Calculated properties

a shorted capacitor of wurtzite Al0.75Sc0.25N (0001) between Co(0001) electrodes (8 cation planes thick, ordered alloy with zigzag chains of the rarer cation, hcp Co strained to fit the film, abrupt single-domain model, at the interface that the polarization points away from) was studied in r²SCAN+rVV10 (remark: not checked against measurements; an electrode reconstructed), where its number of contacts from film N to electrode Co, normalized by interface area equals 19.5 per nm², its minimum distance between N in the film and Co in the electrode equals 2.09 Å, its interatomic distance averaged over N(film)···Co(electrode) contacts equals 2.13 Å, its number of contacts from film Al to electrode Co, normalized by interface area equals 13.9 per nm², its minimum distance between Al in the film and Co in the electrode equals 2.62 Å and its interatomic distance averaged over Al(film)···Co(electrode) contacts equals 2.71 Å.